Calculated properties

The reaction HfCl4 → HfCl3* + Cl* at a full inhibitor layer of acetic acid (bound by AcOH → C2H3O2* + ½ H2; 7.6 per nm²), less one molecule per cell, on pristine Ru(0001) (1.57 nm² cell, gas at 10 Pa) was studied in transition-state theory on optB88-vdW//r²SCAN+rVV10 (remark: not checked against measurements; the inhibitors move aside, over an unknown barrier; the product can fall back, so it assumes a further step that takes 1 s; with estimated vibrations), where its log10(net TOF / s⁻¹) at 150 °C, without competing reactions equals 0.8, its log10(net TOF / s⁻¹) at 250 °C, without competing reactions equals 0.4 and its log10(net TOF / s⁻¹) at 350 °C, without competing reactions equals -1.4.

Within transition-state theory on rev-vdW-DF2//r²SCAN+rVV10, the reaction N-H* + RuO4 → N-RuO3(OH)* on SiO2(101) (α-cristobalite, NH2 coverage 4.9 nm⁻²) (1.63 nm² cell, gas at 10 Pa) (remark: this method missed its lab check on sticking probabilities; the product can fall back, so it assumes a further step that takes 1 s; the slab has a lower form; the surface is metastable, as it has a lower form) is found to have a log10(net TOF / s⁻¹) at 150 °C, without competing reactions of -18.9, a log10(net TOF / s⁻¹) at 250 °C, without competing reactions of -17.8, a log10(net TOF / s⁻¹) at 350 °C, without competing reactions of -17.0 and a log10(net TOF / s⁻¹) at 450 °C, without competing reactions of -16.4.

The reaction N-H* + Ru(tmm)(CO)3 → N-Ru(CO)3(tmm·H)* (Ru(tmm)(CO)3 = tricarbonyl(trimethylenemethane)ruthenium) at a full inhibitor layer of benzotriazole (bound by benzotriazole + NH2* → C6H4N3* + NH3; 3.4 per nm²) on amorphous Si3N4 with 4.3 NH2 and 4.3 NH per nm² (1.16 nm² cell, gas at 10 Pa) was studied in transition-state theory on HSE06-D3(BJ)//r²SCAN+rVV10 (remark: not checked against measurements; a higher saddle may lie on the way; from a constrained structure, not a true saddle; its edge-sharing tetrahedra may be unusually reactive; one patch of a glass that a learned potential made; the product can fall back, so it assumes a further step that takes 1 s; the slab has a lower form; the true top may be higher; with estimated vibrations), where its log10(net TOF / s⁻¹) at 150 °C, without competing reactions equals -36.9, its log10(net TOF / s⁻¹) at 250 °C, without competing reactions equals -32.4 and its log10(net TOF / s⁻¹) at 350 °C, without competing reactions equals -29.4.

The reaction O-H* + Hf(MeCp)2Me2 → O-Hf(MeCp)Me2* + MeCpH (Hf(MeCp)2Me2 = dimethylbis(methylcyclopentadienyl)hafnium) at a full inhibitor layer of (dimethylamino)trimethylsilane (bound by SiMe3(NMe2) + H* → SiC3H9* + C2H7N; 2.5 per nm²), less one molecule per cell, on amorphous HfO2 surface bearing 6.7 OH groups per nm² (1.19 nm² cell, gas at 10 Pa) was studied in transition-state theory on r²SCAN+rVV10 (remark: not checked against measurements; one patch of a glass that a learned potential made; with estimated vibrations), where its log10(net TOF / s⁻¹) at 150 °C, without competing reactions equals -21.8, its log10(net TOF / s⁻¹) at 250 °C, without competing reactions equals -18.1 and its log10(net TOF / s⁻¹) at 350 °C, without competing reactions equals -15.6.

The reaction HfCpCl3 → Hf(C5H5)Cl2* + Cl* (HfCpCl3 = trichloro(cyclopentadienyl)hafnium) on bare W(110) (1.13 nm² cell, gas at 10 Pa) was studied in transition-state theory on r²SCAN+rVV10 (remark: this method missed its lab check on sticking probabilities; an upper limit; no saddle was found; the adsorbed molecule has a nearly broken bond), where its log10(net TOF / s⁻¹) at 150 °C, without competing reactions equals 4.1, its log10(net TOF / s⁻¹) at 250 °C, without competing reactions equals 4.1, its log10(net TOF / s⁻¹) at 350 °C, without competing reactions equals 4.1 and its log10(net TOF / s⁻¹) at 450 °C, without competing reactions equals 4.0.

The reaction O-H* + AlMe2(OiPr) → O-AlMe2* + iPrOH (AlMe2(OiPr) = isopropoxodimethylaluminium) at a full inhibitor layer of aniline (bound by aniline + OH* → C6H6N* + H2O; 4.5 per nm²) on amorphous Al2O3 surface bearing 7.2 OH groups per nm² (1.11 nm² cell, gas at 10 Pa) was studied in transition-state theory on rev-vdW-DF2//r²SCAN+rVV10 (remark: not checked against measurements; a higher saddle may lie on the way; one patch of a glass that a learned potential made; the slab has a lower form; with estimated vibrations), where its log10(net TOF / s⁻¹) at 150 °C, without competing reactions equals -35.1, its log10(net TOF / s⁻¹) at 250 °C, without competing reactions equals -28.9 and its log10(net TOF / s⁻¹) at 350 °C, without competing reactions equals -24.7.